DFT results

We ran HISS on Cs2RbMnO4 (100) (Imm2) (d_slab = 15.7 Å) and found that its E_vac − E_VBM is 5.24 eV.
We ran DFT-r2SCAN on the point defect As(i)⁰ in CaLaPd5As2 (P4/mmm) (36-atom supercell) and found that its maximum displacement of a host atom from its unrelaxed position is 1.290 Å.
We ran DFT-PBEsol on the point defect W(In) in damiaoite (PtIn2) (substituted fraction x = 1/16) and found that its energy of substitution is 2.47 eV.
We ran DFT-HSE06 on Br substituting for I in Cs2ScTlI6 (R-3) (1 in 18) and found that its calculated max. energy gap near EF is 3.411 eV and its calculated ε(lowest unoccupied) − ε(highest occupied) is 3.411 eV.
We ran DFT-r2SCAN on Nb substituting for Hf (6-fold site) in Ca4Hf4O11 (Pm) (1 in 8) and found that its total magnetization of the cell is 1 μ_B and its maximum local spin moment is 0.516 μ_B.
When Al substituting for Nb (5-fold site) in γ-Nb4N3 (I4/mmm) (1 in 20) is calculated with DFT-HSE06, the energy of substitution is 0.88 eV.
We ran DFT-HSE06 on Sb substituting for Ge (site 3 of 3) in La2Pt3AgGe4 (C222) (1 in 12) and found that its energy of substitution is -0.38 eV.
When PdAuAl4 (P4/mmm) is calculated with DFT-r2SCAN, the density of states N(E) averaged over approximately EF ± 0.2 eV is 0.333 states/eV per atom.
When a vanadium-for-Ge substitution in Ti5Ge3 (P6_3/mcm) (substituted fraction x = 1/12) is calculated with DFT-HSE06, the energy of substitution is 2.74 eV.
When CsK2InF4 (Cm) is calculated with DFT-r2SCAN, the orientationally averaged effective hole mass (harmonic average) is 2.223 m_e, the GH is 6.86 GPa, the Young's modulus (Voigt–Reuss–Hill average) is 18.38 GPa, the energy of mixing ΔE_mix (reference states: Cs3InF4 and K3InF4, both in space group R3m) is 32.56 meV/atom, the isotropic Poisson ratio (VRH) is 0.340 and the polycrystalline longitudinal elastic wave velocity vl is 2.778 km/s.
When SrSbS2I (010) (P2_1/m) (d_slab = 13.1 Å) is calculated with DFT-r2SCAN, the E_vac − E_VBM is 5.18 eV.
We ran revTPSS on CoNiMn2 (P4/mmm) (remark: doubtful: it includes the strain energy of another functional's geometry) and found that its energy of mixing ΔE_mix (reference states: NiMn and CoMn, both in space group Pm-3m) is -10.23 meV/atom.